{"formula": "migration of interstitial C along the Σ3 (112) symmetric tilt grain boundary about [1-10] in CsCl-structured RhAl", "xc": "PBEsol", "remark": "not checked against measurements", "defect segregation energy, E_seg, from the RhAl bulk to the boundary (negative for attraction) [eV]": -1.91}